First-principles data

gaseous ZnH(vinyl), name: hydrido(vinyl)zinc | r²SCAN-D4//ωB97X-D3(BJ) (remark: not checked against measurements) | vertical IP: 9.69 eV | ionization energy (adiabatic): 9.01 eV
CH3CH* → CH3C* + H* on Ni/Si-terminated NiSi(111) | RPBE//rev-vdW-DF2 (remark: not checked against measurements) | reaction energy at infinite separation of the adsorbed species: 0.07 eV
dissociative electron attachment to gas-phase RhH(CO)2 yielding H⁻ and Rh(CO)2 | PBE0-D3(BJ)//ωB97X-D3(BJ) (remark: not checked against measurements) | 0 K thermochemical threshold energy: 2.20 eV
one Pd atom on free-standing monolayer 1H-MoS2 with a vacancy of one Mo and all its six S neighbours, where it lands | r²SCAN+rVV10 (remark: this method missed its lab check) | magnitude of z relative to the sheet midplane: 0.00 Å
α-quartz SiO2 [P3221], Sc on Si's site, charge +1, spin 1, about C1 symmetry, nucleus: Sc with 5 O at 1.85 to 2.32 Å, part of the defect, 3.27 Å from the atom with the most spin | HSE06 (remark: not checked against measurements; a lower, rearranged state exists) | e²qQ/h of ⁴⁵Sc: 37.1 MHz | η_Q: 0.68
elementary step CH2C(O)CHCO* + O* → CHC(O)CHCO* + OH* on Co(0001) | RPBE//rev-vdW-DF2 | E_act vs. separately adsorbed reactants: 1.49 eV
gas-phase dissociation La(SMe)3 → La(SMe)2 + SMe | B2GP-PLYP-D3(BJ)//ωB97X-D3(BJ) (remark: not checked against measurements) | bond dissociation energy at 0 K: 3.90 eV
reaction 9 Cu(P(CH3)3)Cp(g) + 13 [Al(CH3)2Cl]2(g) → Cu9Al4(s) + 9 AlCp(g) + 13 Al(CH3)Cl2(g) + 9 P(CH3)3(g) + 39 CH3(g) | ωB97M(2) with measured sublimation enthalpies and rev-vdW-DF2's formation energy of the solid (remark: the same calculation in ωB97M-V missed its lab check) | reaction enthalpy at 298 K: 93.10 eV
ordered Hf0.5Zr0.5O2 [Cmmm], chromium interstitial | r²SCAN with HSE06 band edges (remark: a lower state may be missing; a further charge may be stable) | q_min (lowest stable charge state): 0.00 e
clean m-HfO2(-111), etch step *Hf + *OH + HCl(g) → *Hf-Cl + H2O(g) (HCl turning OH into H2O; once the site has reacted with 1 HCl), periodic surface cell, 1.31 nm² in area | r²SCAN+rVV10 (remark: not checked against measurements) | adsorption energy of the reactant in the initial state, negative when bound: -0.56 eV | energy change from the separated reactants to the products as adsorbed, desorption not included: -0.90 eV
gas-phase formation of Hf(OOH)Cl3 and HCl from HfCl4 and H2O2 by protonolysis | transition-state theory with Eckart tunneling on r²SCAN-D4//ωB97X-D3(BJ) (remark: the same calculation in ωB97M-V missed its lab check on rates) | log10 of the high-pressure-limit rate constant (cm³ molecule⁻¹ s⁻¹) at 100 °C: -12.1 | log10 of the high-pressure-limit rate constant (cm³ molecule⁻¹ s⁻¹) at 200 °C: -12.5 | log10 of the high-pressure-limit rate constant (cm³ molecule⁻¹ s⁻¹) at 300 °C: -12.7 | log10 of the high-pressure-limit rate constant (cm³ molecule⁻¹ s⁻¹) at 400 °C: -12.8
CCHCHCHC* → CHCHCHC* + C* on Ir(111) | harmonic transition-state theory on optB88-vdW//rev-vdW-DF2 (remark: the same calculation in rev-vdW-DF2 missed its lab check on barriers) | base-10 logarithm of the forward reaction rate constant in s⁻¹ at 200 °C: -5.1 | base-10 logarithm of the forward reaction rate constant in s⁻¹ at 300 °C: -2.1 | base-10 logarithm of the forward reaction rate constant in s⁻¹ at 400 °C: 0.1 | log10 of the reverse reaction rate per site in s⁻¹ at unit coverages and 300 °C: 4.6